Computed values

* Al1 Nd3 Se6 [Cmc2$_1$, orthorhombic]: HSEsol (remark: 4f levels left out) calculated bandgap 2.4 eV
* (110) La1 Mg1 Sb2 surface [Pbcm, orthorhombic]: r²SCAN+rVV10 γ$_{surf}$ 0.8 J m-2
* Ag3Zn4Ga [P-6m2]: r²SCAN formation energy per atom 0.0 eV atom⁻¹
* Pb1 Sr2 [Pnma, orthorhombic]: HSE06 calculated bandgap 0.3 eV
* Ge1 Sb2 [P-3m1, trigonal]: r²SCAN+rVV10 mass density 6.63 g cm⁻³, energy relative to competing phases 126 meV/atom, cohesive energy per atom 3.09 eV atom⁻¹, N(E$_F$) 0.45 per eV per atom
* MgZn2As2 [P42/nmc]: r²SCAN highest principal lattice thermal conductivity (LTC) at 300 K from an r2SCAN phonon BTE calculation 1.80 W/mK, κ$_L$ (avg., isotopically pure, 300 K, r2SCAN-BTE) 1.77 W/mK, 4ph scattering rate Γ$_{4ph}$ normalised by the total rate for heat-carrying modes at 300 K (BTE with r2SCAN force constants) 10.9 %, phonon MFP at 50% of cumulative κ$_L$ at 300 K from the Boltzmann transport equation with r2SCAN 28.7 nm, κ$_{lat}$ along the a axis at 300 K from the phonon Boltzmann equation in r2SCAN 1.80 W/mK, phonon thermal conductivity along b at 300 K from r²SCAN Boltzmann transport calculations 1.80 W/mK
* Ba1 C12 Li1 [P6/mmm, hexagonal], spin-orbit: if heavy: r²SCAN with the coupling to phonons r2SCAN electronic specific heat coefficient γ, including any spin-orbit correction 9.10 mJ/(mol K²)
* TlBiTe2 [R3m], temperature: 300, bands: hse06, carriers: electrons, doping: 19: phonons at Γ and the response to a field (r²SCAN+rVV10) AMSET input static dielectric constant ε$_0$ 62.8, effective POP energy 14 meV
* Hf2 O6 Th1 [C2/m, monoclinic]: PBE0 magnetic moment 0.0 μB per atom
* C1 Hf4 N3 [I4/mmm, tetragonal]: r²SCAN compression modulus 272 GPa
* Na2SnGeS3 [Cm]: r²SCAN formation energy per atom -0.8 eV atom⁻¹
* orthorhombic WO2 [Pnma]: r²SCAN+U calculated minimum direct band gap 1.49 eV, calculated SOC-corrected band gap 1.44 eV
* KZnGaAs2 [Pnma]: HSE06+D3 calculated bandgap 0.8 eV
* In5 Lu5 Se2 Te8 [R-3m, rhombohedral]: Meep, on r²SCAN with the gap of HSE06 wire-grid PER at 365 nm 52.1 dB, wire grid polarizer transmission (365 nm) 57 %
* Al1 As1 O4 [P3$_2$21, trigonal]: HSE06 calculated minimum direct band gap 6.34 eV, calculated SOC-corrected band gap 6.28 eV
* Ba1 O3 W1 [Pm-3m, cubic]: r²SCAN+rVV10 mass density 9.29 g cm⁻³, energy relative to competing phases 128 meV/atom, cohesive energy per atom 6.49 eV atom⁻¹, N(E$_F$) 0.26 per eV per atom
* Fe3RuB16 [P2/m], double counting: fixed, bands: r2scan, kelvin: 600, wavelength: 5000: r²SCAN+DMFT at 600 K with a fixed double counting PM-phase bandgap E$_g$ in the DMFT calculation of optical spectra 0.0 eV, DMFT reflectance at 5000 nm 85 %, α(5000 nm) from DMFT 27.5 per μm, DMFT optical spectral weight below 0.5 eV relative to band theory 101 %, flat-surface solar absorptivity calculated by DMFT 57 %, daylight transmittance of a 10 nm film of the metal from dynamical mean-field theory 35 %
* Ba2 Ga1 La1 Se4 Te1 [Ima2, orthorhombic]: SCAN calculated minimum direct band gap 1.48 eV
* C7 N1 Ta12 [P1, triclinic]: r²SCAN mass density 14.82 g cm⁻³, energy relative to competing phases 69 meV/atom, cohesive energy per atom 8.34 eV atom⁻¹, N(E$_F$) 0.50 per eV per atom
* FeCoNiSi2P4 [P-1]: r²SCAN mass density 5.03 g cm⁻³, cohesive energy per atom 4.44 eV atom⁻¹, N(E$_F$) 0.136 per eV per atom
* Sn2GeSi [I-42d]: HSE06+D3 atomic volume 27 Å3/atom
* Al1 Ga1 Zn2 [R-3m, rhombohedral]: r²SCAN+rVV10 transport spin polarisation P$_t$ (negative for minority spin) 0.00 %, r.m.s. velocity on the Fermi surface 13.16 10⁵ m/s, ω$_p$,min over all directions 9.43 eV, ρ × λ 7.5 10⁻¹⁶ Ω m², best-axis ρλ product 7.4 10⁻¹⁶ Ω m², highest ρλ among the transport axes 7.6 10⁻¹⁶ Ω m²
* Al1 Mo2 N3 Ti3 [P4/mmm, tetragonal]: r²SCAN formation energy per atom -1.2 eV atom⁻¹
* Al7 Ga3 Se15 [Cc, monoclinic]: r²SCAN formation energy per atom -0.9 eV atom⁻¹